Calculated properties

Calculations on Ba3Si2As4 [C2/c] with HSE06 yield a calculated Eg (direct) of 1.45 eV.

Calculations on CaGa2GeN4 [I-42m] with HSE06 yield a calculated band gap Eg of 2.85 eV.

With evGW0 from r2SCAN, we obtain for larnite (C2S) a minimum direct band gap (evGW0) of 8.22 eV.

With r2SCAN+U, we obtain for AgPS [Pnma] a ΔHf of -0.16 eV atom⁻¹.

Calculations on ordered Ag2Te0.5Se2.5 [I4/m] with r2SCAN+rVV10 yield an incompressibility of 75 GPa.

Calculations on Li5InS4 [Pmmn] with Boltzmann equation in r2SCAN+rVV10 yield a coherence fraction κC/(κP + κC) at room temperature from r2SCAN BTE calculations of 7.87 %, a κL anisotropy (max/min) at room temperature from the r²SCAN phonon BTE of 1.36, a lattice contribution to the thermal conductivity along the least conducting axis at room temperature, calculated by solving the BTE with the r²SCAN functional of 2.68 W/(m·K), a mean relative phonon linewidth at room temperature (BTE, r2SCAN) of 4.02 % and an average κL at room temperature (BTE, r2SCAN) of 3.07 W/(m·K).

Calculations on CuMg2InSe4 [Cm] with r2SCAN+rVV10 yield a lattice thermal conductivity κa at room temperature from r2SCAN BTE calculations of 4.03 W/(m·K), a κL along b at room temperature (r2SCAN, phonon BTE) of 4.60 W/(m·K), a c-axis κ_lat at room temperature from first-principles Boltzmann transport (r²SCAN) of 3.55 W/(m·K), a r2SCAN BTE mean free path Λ50 at 50% thermal conductivity accumulation at room temperature of 61.3 nm, a Tr(κL)/3 of the isotopically pure material at room temperature (BTE, r2SCAN functional) of 4.11 W/(m·K) and a 4ph share of heat-carrying phonon scattering at room temperature in vdW-corrected r2SCAN of 16.6 %.

Calculations on La2ZnFeO6 [R-3] (gap: own, wavelength: 248, period: 100, width: 30, height: 150) with r2SCAN with the gap of VASP's r2SCAN, with independent particles yield a Re(ñ) of the film at 248 nm of 2.08 and a k_film(248 nm) of 0.68.

Calculations on Ti3Ir2In3 [P-62m] with r2SCAN yield a volume of 17.7 A^3/atom.

With Boltzmann equation in r2SCAN, we obtain for Y3CoO6 [Cmc2_1] (remark: without scattering by spins) a κL anisotropy (max/min) at room temperature from the r²SCAN phonon BTE of 1.66, a lattice contribution to the thermal conductivity along the least conducting axis at room temperature, calculated by solving the BTE with the r²SCAN functional of 2.92 W/(m·K), an average κL at room temperature (BTE, r2SCAN) of 3.72 W/(m·K) and a direction-averaged κL (r2SCAN, 300 K, 20 nm grains) of 1.85 W/(m·K).

With r2SCAN+rVV10, we obtain for the (110) surface of orthorhombic calcium bismuth tantalate an E_surf of 1.34 J/m2.

Calculations on Pd4Ag3 [R-3m] with r2SCAN yield a ΔHf of -0.06 eV atom⁻¹.